First-principles data

When antiperovskite Sr3NSb (#221) (-1% biaxial strain in the (001) plane) is calculated with SevenNet-l3i5 (machine-learned potential), the total energy per atom referenced to zero strain is 1.756 meV/atom and the mean biaxial stress (tension positive) is -1.006 GPa.

When Cu2Al2S3Te (#5) (+2.25% biaxial strain in the (100) plane, other dimensions held) is calculated with GGA-PBEsol, the total energy per atom referenced to zero strain is 10.11 meV/atom and the mean biaxial stress (tension positive) is 3.426 GPa.

When In3AlAs4 (R3m) (+0.8% uniaxial strain along [11-20]) is calculated with r2SCAN+D4, the total energy per atom referenced to zero strain is 0.453 meV/atom and the axial stress under uniaxial loading (tensile positive) is 0.676 GPa.

When Ga2AlBP4 (#156) (-1.5% biaxial strain in the (10-10) plane) is calculated with GFN1-xTB (tight binding), the total energy per atom referenced to zero strain is 4.333 meV/atom and the mean biaxial stress (tension positive) is -2.316 GPa.

When CdZn4O5 (#160) (+1% biaxial strain in the (0001) plane) is calculated with r2SCAN+rVV10, the total energy per atom referenced to zero strain is 1.595 meV/atom and the mean biaxial stress (tension positive) is 2.028 GPa.

We ran GGA-PBEsol on Ge2Si (#156) (-1.5% biaxial strain in the (0001) plane) and found that its total energy per atom referenced to zero strain is 5.897 meV/atom and its mean biaxial stress (tension positive) is -2.960 GPa.

We ran EAM (force field) on Ag5Cu3 (#123) (+1.5% uniaxial strain along [110], other dimensions held) and found that its total energy per atom referenced to zero strain is 1.559 meV/atom and its axial stress under uniaxial loading (tensile positive) is 2.181 GPa.

When HfZrTiS6 (Cm) (+2.4% uniaxial strain along [010]) is calculated with PET-OMAD-S+D3(BJ) (machine-learned potential), the total energy per atom referenced to zero strain is 4.339 meV/atom and the axial stress under uniaxial loading (tensile positive) is 2.963 GPa.

When Al2B3N5 (I-4m2) (-1% biaxial strain in the (100) plane) is calculated with PET-MAD-S 1.6 (machine-learned potential), the total energy per atom referenced to zero strain is 3.661 meV/atom and the mean biaxial stress (tension positive) is -7.850 GPa.

We ran GGA-PBEsol on SrPtTeO6 (#149) (-4.5% biaxial strain in the (0001) plane, other dimensions held) and found that its total energy per atom referenced to zero strain is 64.67 meV/atom and its mean biaxial stress (tension positive) is -17.76 GPa.

We ran MACE-MPA-0 (machine-learned potential) on CaRuO4 (#88) (-1% biaxial strain in the (001) plane) and found that its total energy per atom referenced to zero strain is 1.065 meV/atom and its mean biaxial stress (tension positive) is -1.287 GPa.

We ran vdW-DF on LaInTe2 (#160) (+2% uniaxial strain along [11-20]) and found that its total energy per atom referenced to zero strain is 1.590 meV/atom and its axial stress under uniaxial loading (tensile positive) is 0.601 GPa.

We ran GGA-PBEsol on Al5Sb3As2 (Cm) (+2.25% biaxial strain in the (001) plane) and found that its total energy per atom referenced to zero strain is 8.411 meV/atom and its mean biaxial stress (tension positive) is 2.214 GPa.

When strontium hafnate (SrHfO3) (#63) (+3% biaxial strain in the (001) plane) is calculated with GGA-PBEsol, the total energy per atom referenced to zero strain is 20.85 meV/atom and the mean biaxial stress (tension positive) is 8.011 GPa.

We ran rVV10 on Mo2SSeTe2 (#160) (-2.4% biaxial strain in the (0001) plane) (remark: doubtful: two programs disagree under rVV10) and found that its total energy per atom referenced to zero strain is 14.83 meV/atom.

When chalcopyrite MgSiN2 (I-42d) (+3% biaxial strain in the (001) plane, other dimensions held) is calculated with LDA, the total energy per atom referenced to zero strain is 22.85 meV/atom and the mean biaxial stress (tension positive) is 11.34 GPa.

We ran r²SCAN on silicon carbide (SiC) (#44) (+1.5% biaxial strain in the (001) plane) and found that its total energy per atom referenced to zero strain is 8.004 meV/atom and its mean biaxial stress (tension positive) is 7.481 GPa.

We ran r²SCAN on kesterite-type CZTS (+2% uniaxial strain along [001]) and found that its total energy per atom referenced to zero strain is 1.349 meV/atom and its axial stress under uniaxial loading (tensile positive) is 1.118 GPa.

We ran PET-OMat-S (machine-learned potential) on cobalt digermanide (CoGe2) (#64) (-1.5% biaxial strain in the (001) plane) and found that its total energy per atom referenced to zero strain is 4.519 meV/atom and its mean biaxial stress (tension positive) is -3.436 GPa.

We ran mBEEF on FrYSe2 (#166) (-1.6% uniaxial strain along [11-20]) and found that its total energy per atom referenced to zero strain is 1.742 meV/atom and its axial stress under uniaxial loading (tensile positive) is -0.919 GPa.

When MgMoN2 (P63/mmc) (+3% biaxial strain in the (0001) plane) is calculated with SevenNet-0+D3(BJ) (machine-learned potential), the total energy per atom referenced to zero strain is 28.27 meV/atom and the mean biaxial stress (tension positive) is 14.51 GPa.

When ScAlN2 (#59) (+1.5% uniaxial strain along [100]) is calculated with BLYP, the total energy per atom referenced to zero strain is 2.895 meV/atom and the axial stress under uniaxial loading (tensile positive) is 6.058 GPa.

We ran PET-OMat-S (machine-learned potential) on MgCdSe2 (P-4m2) (+0.75% biaxial strain in the (100) plane) and found that its total energy per atom referenced to zero strain is 0.711 meV/atom and its mean biaxial stress (tension positive) is 0.538 GPa.

When CdHfN2 (#166) (-0.8% biaxial strain in the (0001) plane) is calculated with LDA, the total energy per atom referenced to zero strain is 2.468 meV/atom and the mean biaxial stress (tension positive) is -3.775 GPa.

When CrB-type vanadium monoboride (-1.2% biaxial strain in the (100) plane) is calculated with PET-OMAD-S (machine-learned potential), the total energy per atom referenced to zero strain is 4.733 meV/atom and the mean biaxial stress (tension positive) is -7.248 GPa.

When CdZn4Te5 (P3m1) (+1% biaxial strain in the (0001) plane) is calculated with GGA-PBEsol, the total energy per atom referenced to zero strain is 1.698 meV/atom and the mean biaxial stress (tension positive) is 0.921 GPa.

We ran GGA-PBEsol on GaAlP2 (P-4m2) (+0.5% biaxial strain in the (001) plane) and found that its total energy per atom referenced to zero strain is 0.370 meV/atom and its mean biaxial stress (tension positive) is 0.657 GPa.

We ran SevenNet-l3i5 (machine-learned potential) on MgCu2SiS4 (Pmn21) (-3.6% biaxial strain in the (010) plane) and found that its total energy per atom referenced to zero strain is 17.20 meV/atom and its mean biaxial stress (tension positive) is -3.978 GPa.

When zircon-type ZrSiO4 (+1.5% biaxial strain in the (110) plane) is calculated with rigid-ion Morse (force field), the total energy per atom referenced to zero strain is 5.247 meV/atom and the mean biaxial stress (tension positive) is 5.036 GPa.

We ran MACE-MPA-0 (machine-learned potential) on delafossite ScCuO2 (#166) (+1.5% biaxial strain in the (11-20) plane, other dimensions held) and found that its total energy per atom referenced to zero strain is 6.448 meV/atom and its mean biaxial stress (tension positive) is 5.060 GPa.

When Pd (Fm-3m) (+0.75% biaxial strain in the (111) plane) is calculated with GFN1-xTB (tight binding), the total energy per atom referenced to zero strain is 0.648 meV/atom and the mean biaxial stress (tension positive) is 0.946 GPa.

We ran PET-MAD-S 1.6 (machine-learned potential) on Al5AsSb4 (#160) (-2.4% biaxial strain in the (0001) plane, other dimensions held) and found that its total energy per atom referenced to zero strain is 13.90 meV/atom and its mean biaxial stress (tension positive) is -3.446 GPa.